| Compound | System | Theory | Remark | Bader charge of the attacked Si [e] | Bader charge of the leaving O [e] |
|---|---|---|---|---|---|
| organosilicate glass (SiCOH) in porous form (methyl:Si = 2:3, cell formula Si27C18O45H54) | reaction Si-O + HCl → Si-Cl + H-O of one molecule with one Si-O bond, at one 1.61 Å bond picked as typical, with the attacked Si bonded to 4 O, and the leaving O to 2 Si at an angle of 149° to the bond, before the molecule comes | r2SCAN+rVV10 | the glass is a bond-switching model | 3.26 | -1.65 |